Simulation summary

tetragonal Pt4Ge (platinum germanide) (I4/mmm) by DFT-r2SCAN -> density 17.60 g/cm³, energy above competing phases 2 meV/atom, cohesive energy 5.57 eV/atom, states at Fermi level 0.80 per eV per atom
ScSbSe2 (P21/m) by r2SCAN+rVV10 -> density 4.90 g/cm³, energy above competing phases 54 meV/atom, cohesive energy 4.34 eV/atom
orthorhombic Zr-Ni-Cu compound ZrNiCu2 (Cmcm) by DFT-r2SCAN -> density 8.21 g/cm³, energy above competing phases 78 meV/atom, cohesive energy 4.73 eV/atom, states at Fermi level 0.63 per eV per atom
Ti5Si2O (Immm) by DFT-r2SCAN -> density 4.58 g/cm³, energy above competing phases 219 meV/atom, cohesive energy 5.50 eV/atom, states at Fermi level 0.50 per eV per atom
NaMoRe2O6 (P-1), no spin by DFT-r2SCAN -> density 8.37 g/cm³, cohesive energy 5.67 eV/atom
monoclinic Ta2WO7 (tantalum tungsten oxide) (P2_1) by r2SCAN+rVV10 -> density 9.56 g/cm³, energy above competing phases 67 meV/atom, cohesive energy 7.27 eV/atom
Fe3VO6 (Ibca) by r2SCAN+U -> density 5.01 g/cm³, energy above competing phases 32 meV/atom
SrYCuFeO5 (P4/nmm) by r2SCAN+U -> density 5.65 g/cm³, energy above competing phases 26 meV/atom